With PBEsol (partly with r²SCAN force constants) + T-matrix and Boltzmann transport, we obtain for Cl_C in 3C-silicon carbide [F-43m] (charge state +3, free-carrier scattering neglected, defect concentration 1 × 10²⁰ cm⁻³) (remark: the same calculation in r2SCAN missed its lab check on dopants that give free carriers; the defect's scattering is probably a little low; from a small supercell, whose images affect the defect strongly) an average inverse phonon lifetime due to defects at 2 THz of 0.20 ns⁻¹, an average inverse phonon lifetime due to defects at 3 THz of 1.2 ns⁻¹, an average inverse phonon lifetime due to defects at 4 THz of 5.8 ns⁻¹, an average inverse phonon lifetime due to defects at 6 THz of 180 ns⁻¹, an average inverse phonon lifetime due to defects at 8 THz of 140 ns⁻¹ and an average inverse phonon lifetime due to defects at 12 THz of 85 ns⁻¹.